Simulation summary

The (100) facet of antiperovskite La3InO (Pm-3m) was studied in RPBE (remark: on the La2O side of (100), next to In and La), where its DFT-RPBE N2 dissociation barrier relative to the adsorbed molecule equals 1.30 eV and its transition-state energy ETS for dissociative adsorption of N2 with the RPBE functional equals -0.63 eV.

Within RPBE, the (010) facet of Li4BaZn (Pmmm) (remark: on the LiBa side of (010), next to Ba and Li) is found to have a DFT-RPBE N2 dissociation barrier relative to the adsorbed molecule of 1.05 eV, a transition-state energy ETS for dissociative adsorption of N2 with the RPBE functional of -0.27 eV and a RPBE dissociative adsorption energy of N2 (adjacent fragments) of -1.25 eV.

Within RPBE, the (11-20) surface of Sc2Co3Ga (P-3m1) (remark: on (11−20), next to Co and Sc) is found to have a DFT-RPBE N2 dissociation barrier relative to the adsorbed molecule of 0.98 eV, a transition-state energy ETS for dissociative adsorption of N2 with the RPBE functional of -0.16 eV and a RPBE dissociative adsorption energy of N2 (adjacent fragments) of -2.21 eV.

Within RPBE, the (010) facet of Er3Ru2Ge3 (Cmcm) (remark: on (010), nearest to Ge) is found to have a DFT-RPBE N2 dissociation barrier relative to the adsorbed molecule of 1.16 eV, a RPBE activation energy for N2 dissociation from the gas phase of 0.67 eV, a RPBE dissociative adsorption energy of N2 (adjacent fragments) of -1.30 eV and a transition-state energy ETS for dissociative adsorption of N2 with the RPBE functional of 0.67 eV.